DFT results

We ran RPBE//r2SCAN+rVV10 on the etch step (*N)SiF3 + Cl2(g) → *NCl + SiClF3(g) (Cl2 breaking the last Si-N back bond; once the site has reacted with 2 HF; the site also has a dative bond) on β-Si3N4(0001) with NH2 and NH coverages of 6.0 and 6.0 nm⁻² (1.50 nm² cell) (remark: not checked against measurements; the reference surface relaxed to a lower form) and found that its energy of adsorption before reaction (negative = favourable) is 0.04 eV.
We ran rev-vdW-DF2//r2SCAN+rVV10 on the etch step (*O)3Si(OCH3) + HCl(g) → (*O)2SiCl(OCH3) + *OH (HCl breaking the Si-O back bond) on (101) α-cristobalite SiO2 bearing 4.9 OCH3 groups per nm² (1.63 nm² cell) (remark: not checked against measurements) and found that its energy of adsorption before reaction (negative = favourable) is -0.36 eV, its product energy minus the sum of the isolated reactant energies is 1.12 eV and its product energy relative to the separated reactants at the best site found is 0.29 eV.
When the etch step Br2(g) → Br (on a further Ge) + Br (on the site's own Ge), with the surface's Ge-Ge and Ge-Ge (the named bond) parted (the first reaction of Br2 near the Ge-Ge back bond of (*Ge)2GeF2; once the site has reacted with 1 F2) on Ge(111) with every top Ge atom bearing a single F (1.25 nm² cell) is calculated with RPBE//r2SCAN+rVV10 (remark: not checked against measurements; an adsorbed atom starts beneath the surface), the adsorption energy of the reactant in the initial state, negative when bound is 0.26 eV and the reaction energy with the separated reactants as the zero of energy is -0.33 eV.
When the etch step (*O)(*Si)(*SiCl)SiCl + Cl(g) → (*O)(*SiCl)SiCl2 + *Si• (Cl• breaking the Si-Si back bond; O inserted in one of its back bonds) on Si(100)-(2×1):Cl with one Cl on each dimer atom (1.18 nm² cell) is calculated with HSE06-D3(BJ)//r2SCAN+rVV10 with a ωB97M-V cluster correction (remark: not checked against measurements; without the halogen atom's spin-orbit coupling), the adsorption energy of the reactant in the initial state, negative when bound is -0.15 eV and the reaction energy with the separated reactants as the zero of energy is -2.04 eV.